Calculated properties

DFT (r2SCAN) predicts that an In atom (bonded to 6 O; 3.77 Å from the defect) at interstitial H (charge -1; as H on metal; nearest metals Zn at 1.7 Å, Zn at 1.7 Å, Zn at 1.7 Å, Zn at 3.3 Å and Zn at 3.4 Å) in amorphous In-Zn oxide (In:Zn = 1:5) (remark: not checked against measurements; a learned potential made the glass; usually not the lowest form at this charge; without the cell's charged background, about 0.2 eV higher per unit of positive charge; with the core hole its sign may differ) has an initial-state contribution to the In 1s binding energy shift from the average over In atoms in the defect-free film of -0.15 eV and an initial-state In 1s core-level binding energy shift relative to the same atom in the defect-free structure of -0.21 eV.

DFT (r2SCAN) predicts that an In atom (bonded to 6 O; 3.49 Å from the defect) at an O vacancy with one H 2.0 Å away (charge -1; as H on metal; the missing O was bonded to 3 In and 1 Zn; the metals nearest to the vacant site are Zn at 1.5 Å, In at 2.0 Å, In at 2.3 Å, In at 2.8 Å and In at 3.0 Å) in amorphous In-Zn-O with In:Zn = 1:1 (remark: not checked against measurements; a learned potential made the glass; it may ionize in a larger cell; metals trap two of the electrons, and in HSE06 such forms are almost never as stable as charge +1; without the cell's charged background, about 0.2 eV higher per unit of positive charge; with the core hole its sign may differ) has an initial-state contribution to the In 1s binding energy shift from the average over In atoms in the defect-free film of 0.07 eV and an initial-state In 1s core-level binding energy shift relative to the same atom in the defect-free structure of -0.14 eV.

DFT (r2SCAN) gives an In atom (bonded to 6 O; 3.95 Å from the defect) at an O vacancy with one H 2.5 Å away (charge -1; as H on metal; the missing O was bonded to 4 In; the metals nearest to the vacant site are In at 1.9 Å, In at 2.0 Å, In at 2.0 Å, In at 2.4 Å and In at 3.7 Å) in a-In–Ga–Zn–O with cation ratio In:Ga:Zn = 4:1:1 (remark: not checked against measurements; a learned potential made the glass; the structure isn't a minimum in HSE06; it may ionize in a larger cell; metals trap two of the electrons, and in HSE06 such forms are almost never as stable as charge +1; includes a lasting rearrangement of the glass; without the cell's charged background, about 0.2 eV higher per unit of positive charge; with the core hole its sign may differ) an initial-state contribution to the In 1s binding energy shift from the average over In atoms in the defect-free film of -0.35 eV and an initial-state In 1s core-level binding energy shift relative to the same atom in the defect-free structure of 0.22 eV.

DFT (r2SCAN) gives an In atom (bonded to 6 O; 3.83 Å from the defect) at an O vacancy (charge +2; the missing O was bonded to 1 In and 3 Zn; nearest metals Zn at 1.9 Å, Zn at 2.3 Å, Zn at 2.4 Å, In at 2.5 Å and In at 3.3 Å) in amorphous In-Zn-O with In:Zn = 2:1 (remark: not checked against measurements; a learned potential made the glass; without the cell's charged background, about 0.2 eV higher per unit of positive charge; with the core hole its sign may differ) an initial-state contribution to the In 1s binding energy shift from the average over In atoms in the defect-free film of 0.66 eV and an initial-state In 1s core-level binding energy shift relative to the same atom in the defect-free structure of 0.30 eV.

DFT (r2SCAN) gives an In atom (neighbours O at 2.06, 2.10, 2.11, 2.15 and 2.22 Å; nearest metal In at 3.14 Å; 2.58 Å from the defect) at interstitial H (charge +1; as a hydroxyl; nearest metals In at 2.6 Å, In at 2.6 Å, In at 2.6 Å, In at 2.8 Å and In at 3.4 Å) in amorphous In-Zn-O with In:Zn = 5:1 (remark: not checked against measurements; a learned potential made the glass; without the cell's charged background, about 0.2 eV higher per unit of positive charge; with the core hole its sign may differ) an initial-state contribution to the In 1s binding energy shift from the average over In atoms in the defect-free film of -0.14 eV and an initial-state In 1s core-level binding energy shift relative to the same atom in the defect-free structure of 0.41 eV.

DFT (r2SCAN) gives an In atom (with a share of the trapped electrons; neighbours O at 2.20, 2.20, 2.26, 2.27 and 2.42 Å; nearest metal In at 2.84 Å; 3.72 Å from the defect) at interstitial H (charge -1; as a hydroxyl; nearest metals In at 2.5 Å, In at 2.6 Å, In at 2.7 Å, Ga at 2.8 Å and Ga at 3.1 Å) in amorphous In-Ga-O with In:Ga = 2:1 (remark: not checked against measurements; a learned potential made the glass; metals trap two of the electrons, and in HSE06 such forms are almost never as stable as charge +1; includes a lasting rearrangement of the glass; without the cell's charged background, about 0.2 eV higher per unit of positive charge; with the core hole its sign may differ) an initial-state contribution to the In 1s binding energy shift from the average over In atoms in the defect-free film of 0.41 eV and an initial-state In 1s core-level binding energy shift relative to the same atom in the defect-free structure of 0.70 eV.

DFT (r2SCAN) gives an In atom (neighbours O at 2.11, 2.17, 2.20 and 2.26 Å; H at 1.92 Å; nearest metal In at 3.16 Å; 1.92 Å from the defect) at interstitial H (charge -1; as H on metal; nearest metals In at 1.9 Å, In at 2.0 Å, Zn at 2.5 Å, In at 3.0 Å and In at 3.6 Å) in a-In–Ga–Zn–O with cation ratio In:Ga:Zn = 10:1:1 (remark: not checked against measurements; a learned potential made the glass; usually not the lowest form at this charge; without the cell's charged background, about 0.2 eV higher per unit of positive charge; with the core hole its sign may differ) an initial-state contribution to the In 1s binding energy shift from the average over In atoms in the defect-free film of 0.54 eV and an initial-state In 1s core-level binding energy shift relative to the same atom in the defect-free structure of -0.12 eV.

DFT (r2SCAN) predicts that an In atom (bonded to 5 O; 2.60 Å from the defect) at two interstitial H from a split H2 (charge 0; as one H on metal and a hydroxyl; the metals nearest to either H are Zn at 1.6 Å, Zn at 2.5 Å, In at 2.6 Å, In at 2.6 Å and In at 2.8 Å) in a-In–Ga–Zn–O with cation ratio In:Ga:Zn = 1:1:2 (remark: not checked against measurements; a learned potential made the glass; with the core hole its sign may differ) has an initial-state contribution to the In 1s binding energy shift from the average over In atoms in the defect-free film of 0.12 eV and an initial-state In 1s core-level binding energy shift relative to the same atom in the defect-free structure of 0.37 eV.

DFT (r2SCAN) gives an In atom (with a share of the trapped electrons; neighbours O at 2.18, 2.18, 2.28 and 2.34 Å; nearest metal In at 3.16 Å; 2.04 Å from the defect) at an O vacancy (charge 0; the missing O was bonded to 3 In and 1 Zn; nearest metals In at 2.0 Å, Zn at 2.4 Å, In at 2.5 Å, In at 2.5 Å and In at 3.0 Å) in a-In–Ga–Zn–O with cation ratio In:Ga:Zn = 1:3:6 (remark: not checked against measurements; a learned potential made the glass; it may ionize in a larger cell; with the core hole its sign may differ) an initial-state contribution to the In 1s binding energy shift from the average over In atoms in the defect-free film of 0.25 eV and an initial-state In 1s core-level binding energy shift relative to the same atom in the defect-free structure of -0.03 eV.

DFT (r2SCAN) gives an In atom (bonded to 5 O; 3.39 Å from the defect) at an O vacancy holding one H (charge +1; as H on metal; the missing O was bonded to 2 In and 2 Ga; nearest metals Ga at 2.1 Å, In at 2.2 Å, Ga at 2.4 Å, In at 2.9 Å and In at 3.4 Å) in amorphous In-Ga-O with In:Ga = 1:1 (remark: not checked against measurements; a learned potential made the glass; the structure isn't a minimum in HSE06; without the cell's charged background, about 0.2 eV higher per unit of positive charge; with the core hole its sign may differ) an initial-state contribution to the In 1s binding energy shift from the average over In atoms in the defect-free film of 0.19 eV and an initial-state In 1s core-level binding energy shift relative to the same atom in the defect-free structure of 0.03 eV.

DFT (r2SCAN) predicts that an In atom (bonded to 6 O; 3.19 Å from the defect) at an O vacancy (charge +2; the missing O was bonded to 3 In; nearest metals In at 2.5 Å, In at 2.6 Å, In at 2.9 Å, Ga at 3.1 Å and In at 3.2 Å) in amorphous In-Ga-O with In:Ga = 3:1 (remark: not checked against measurements; a learned potential made the glass; includes a lasting rearrangement of the glass; without the cell's charged background, about 0.2 eV higher per unit of positive charge; with the core hole its sign may differ) has an initial-state contribution to the In 1s binding energy shift from the average over In atoms in the defect-free film of 0.30 eV and an initial-state In 1s core-level binding energy shift relative to the same atom in the defect-free structure of 0.04 eV.

DFT (r2SCAN) predicts that an In atom (bonded to 6 O; 3.55 Å from the defect) at an O vacancy with one H 2.0 Å away (charge -1; as H on metal; the missing O was bonded to 1 In, 1 Ga and 1 Zn; the metals nearest to the vacant site are Zn at 1.6 Å, Ga at 1.7 Å, In at 2.3 Å, Zn at 3.4 Å and In at 3.4 Å) in a-In–Ga–Zn–O with cation ratio In:Ga:Zn = 5:1:6 (remark: not checked against measurements; a learned potential made the glass; it may ionize in a larger cell; metals trap two of the electrons, and in HSE06 such forms are almost never as stable as charge +1; without the cell's charged background, about 0.2 eV higher per unit of positive charge; with the core hole its sign may differ) has an initial-state contribution to the In 1s binding energy shift from the average over In atoms in the defect-free film of 0.21 eV and an initial-state In 1s core-level binding energy shift relative to the same atom in the defect-free structure of 0.07 eV.